DFT results

Ca2CuNi2O5 (Cmmm) | PBE+U | largest single-site spin moment (m_max) 1.750 Bohr magnetons
MgCoF5 (C2/c) | PBE+U | largest single-site spin moment (m_max) 3.270 Bohr magnetons
gadolinium orthogallate (GdGaO₃) (C2/m, #12) | DFT (PBE) | largest single-site spin moment (m_max) 6.769 Bohr magnetons
Co₂RbF₅ (Imma, #74) | PBE+U | largest single-site spin moment (m_max) 2.790 Bohr magnetons